First-principles data

Crystal  Case  Functional  Remark  Desorption reaction energy [eV]
otherwise H-covered 4H-SiC(0001) with bilayer steps  reaction NH2* → NH2(g) (desorption of a radical) at a surface C atom at a step's edge, a neighbouring C bears H, 2.62 nm² cell  r²SCAN+rVV10  not checked against measurements  3.01